{"formula": "La6AsP3Se2", "sg": "C2", "case": "+2.4% biaxial strain in the (100) plane", "xc": "HISS+SOC", "DOS within ~0.4 eV of E_F [states/eV per atom]": 0.275, "total energy per atom referenced to zero strain [meV per atom]": 12.98, "average of the two in-plane principal stresses (tension taken as positive) [GPa]": 3.013}
{"formula": "ordered Zn0.5Cd0.5Cu2O3", "sg": "Pmm2, no. 25", "xc": "rMS-RPBEl", "DOS within ~0.4 eV of E_F [states/eV per atom]": 0.324}